{"compound": "Y₃Pd₂Zn", "space_group": "P3̄m1, trigonal", "system": "(101̄0) face, 12.8 Å thick layer", "method": "r²SCAN", "near-Fermi-level density of states (DOS, window half-width ≈ 0.2 eV) [states/eV per atom]": 0.633}
{"compound": "TaMoC₂", "space_group": "P3, trigonal", "method": "PBEsol", "near-Fermi-level density of states (DOS, window half-width ≈ 0.4 eV) [states/eV per atom]": 0.313}
{"compound": "Ta₃B₄", "space_group": "Immm, orthorhombic", "system": "strontium atom occupying a tantalum lattice site (SrTa) (7-fold site), substituted fraction x = 1/15", "method": "HISS", "near-Fermi-level density of states (DOS, window half-width ≈ 0.4 eV) [states/eV per atom]": 0.185}
{"compound": "Cs₂RbFeF₆", "space_group": "Fm3̄m, cubic", "method": "EV93", "largest local magnetic moment (spin contribution) [Bohr magnetons]": 4.194}
{"compound": "V₂W₃C₂N₃", "space_group": "P3m1, trigonal", "system": "oxygen atom occupying a nitrogen lattice site (O_N) (next to 6 W), substituted fraction x = 1/12", "method": "PBEsol", "near-Fermi-level density of states (DOS, window half-width ≈ 0.4 eV) [states/eV per atom]": 0.311}
{"compound": "Ni4Al", "space_group": "I4/m", "system": "(001) surface, 7.1 Å film", "method": "r²SCAN+rVV10", "near-Fermi-level density of states (DOS, window half-width ≈ 0.2 eV) [states/eV per atom]": 1.531}
{"compound": "AgCrTeF₂", "space_group": "P2/m, monoclinic", "system": "chlorine atom occupying a fluorine lattice site (ClF), substituted fraction x = 1/12", "method": "PBEsol", "a-axis length [Å]": 4.012, "b-axis lattice constant [Å]": 5.734, "lattice constant c [Å]": 3.858, "mean distance between the dopant and its 2 nearest neighbours [Å]": 2.296, "lattice volume change on a per-atom basis [%]": 1.601}
{"compound": "ordered Sr₀.₂₅Ca₀.₇₅Cu", "space_group": "P3m1, trigonal", "system": "(112̄0) face, 6.2 Å thick layer", "method": "r²SCAN", "electron work function [eV]": 3.15}
{"compound": "Ti₄MnBi₂", "space_group": "I4/mcm, tetragonal", "system": "(101) face, 8.9 Å thick layer", "method": "PBEsol", "near-Fermi-level density of states (DOS, window half-width ≈ 0.2 eV) [states/eV per atom]": 1.071, "largest local magnetic moment (spin contribution) [Bohr magnetons]": 0.000}
{"compound": "Nb₄Co₃PtGe₄", "space_group": "Pm, monoclinic", "method": "r²SCAN", "mean atomic volume [Å³ per atom]": 14.4}
{"compound": "Al₂SiS", "space_group": "I4̄2d, tetragonal", "system": "(110) face, 11.7 Å thick layer", "method": "r²SCAN+D4", "IP [eV]": 5.31}
{"compound": "WMo₂Cr", "space_group": "P4mm, tetragonal", "system": "(110) face, 8.7 Å thick layer", "method": "HSE06", "calculated energy band gap [eV]": 0.00}
{"compound": "CoNi₂", "space_group": "Immm, orthorhombic", "system": "(001) face, 11.0 Å thick layer", "method": "MEAM (force field)", "E_surf [J/m²]": 2.02}
{"compound": "Ba₂IrCuO₆", "space_group": "I4/m, tetragonal", "system": "strontium atom occupying a barium lattice site (SrBa), substituted fraction x = 1/6", "method": "HSE06", "remark": "not the ground state", "total spin moment m_s of the cell [Bohr magnetons]": 12, "largest local magnetic moment (spin contribution) [Bohr magnetons]": 1.422}
{"compound": "BaMgAsH", "space_group": "P3m1, trigonal", "method": "PBEsol", "ΔH_f [eV per atom]": -0.85}
{"compound": "Y₄Os₂Ni₂SiGe₇", "space_group": "Cm, monoclinic", "method": "HSEsol", "near-Fermi-level density of states (DOS, window half-width ≈ 0.4 eV) [states/eV per atom]": 0.384}
{"compound": "Al₂WO₆", "space_group": "P3̄1m, trigonal", "system": "neutral missing aluminum atom (VAl), 27 atoms per supercell, pure elements as reference", "method": "PBEsol", "formation enthalpy [eV]": 11.46}
{"compound": "V₄AgS₈", "space_group": "I4̄m2, tetragonal", "system": "(001) face, 14.4 Å thick layer", "method": "r²SCAN", "remark": "doubtful: the reference from which the result counts may be unsound", "E_surf [J/m²]": -0.38}
{"compound": "Ba₃Hg₁₀In", "space_group": "C2/m, monoclinic", "system": "tin atom occupying a mercury lattice site (SnHg) (10-fold site), substituted fraction x = 1/20", "method": "BEEF-vdW", "near-Fermi-level density of states (DOS, window half-width ≈ 0.4 eV) [states/eV per atom]": 0.498}
{"compound": "Sr₂PdZnAl₆", "space_group": "R3̄, rhombohedral", "system": "silicon atom occupying an aluminum lattice site (SiAl), substituted fraction x = 1/24", "method": "AM05", "near-Fermi-level density of states (DOS, window half-width ≈ 0.4 eV) [states/eV per atom]": 0.312}
{"compound": "Ca₂RuIr₃Si₄", "space_group": "P4̄m2, tetragonal", "system": "nickel atom occupying a ruthenium lattice site (NiRu), substituted fraction x = 1/4", "method": "HSE06", "substitution energy [eV]": 0.62}
{"compound": "Sc₆RuTe₂", "space_group": "P31m, trigonal", "system": "hafnium atom occupying a scandium lattice site (HfSc) (11-fold site), substituted fraction x = 1/18", "method": "r²SCAN+SOC", "near-Fermi-level density of states (DOS, window half-width ≈ 0.4 eV) [states/eV per atom]": 0.842}
{"compound": "TiCuAl4", "space_group": "I4/mmm", "method": "r²SCAN-L", "near-Fermi-level density of states (DOS, window half-width ≈ 0.4 eV) [states/eV per atom]": 0.772}
{"compound": "CuNb2Se6", "system": "Sb substituting for Se (site 2 of 3) in a sheet, 1 in 18", "method": "BLYP", "remark": "doubtful", "electron work function [eV]": 5.00}